DFT results

We ran MACE-MPA-0 (machine-learned potential) on a neutral native uranium interstitial in NaCl-type UAs (arsenic-rich, 32 atoms/cell) and found that its E_f is 3.57 eV. When a Li2CaBr4(110) slab (C2/m) (film thickness 12.1 Å) is calculated with r2SCAN+D3(BJ), the electron affinity χ is 2.10 eV. When CePdP (P6_3/mmc) is calculated with DFT-HSE06, the electronic density of states near the Fermi level (within about 0.2 eV) is 0.173 states/eV per atom, the spin polarisation in the vicinity of the Fermi level is 44.38 % and the highest spin magnetic moment among all atomic sites is 0.992 μ_B. When Si substituting for Ga in Ba2Pt5Ga4 (Fmmm) (1 in 12) is calculated with HSEsol, the electronic density of states near the Fermi level (within about 0.4 eV) is 0.296 states/eV per atom. When Sn substituting for Co in Sr2CoNbO6 (Fm-3m) (1 in 4) is calculated with HSE12 (remark: doubtful: the run may have ended in a false, metastable or unconverged electronic or spin state), the calculated width of the largest electronic gap close to E_F is 2.843 eV, the calculated E_gap (HOMO-LUMO) is 0.000 eV, the total spin magnetic moment of the cell is 7 μ_B and the highest spin magnetic moment among all atomic sites is 2.457 μ_B. When ordered Ta0.5Nb0.5Pd6Zn (I4/mmm) is calculated with PET-MAD-S 1.6 (machine-learned potential), the mean atomic volume is 14.9 Å³ per atom. We ran DFT-HSE06 on a neutral B interstitial in La8SnSb3Te4 (R-3m) (32-atom cell, from the pure elements) (remark: doubtful: it includes the strain energy of another functional's geometry) and found that its E_f is 2.33 eV. When NbSnTeS2Se (Cm) is calculated with rev-vdW-DF2 (remark: doubtful: it includes the strain energy of another functional's geometry), the formation energy is -0.55 eV/atom.